According to HSE06, BiLaCaTe (R3m) has a calculated band gap of 0.64 eV.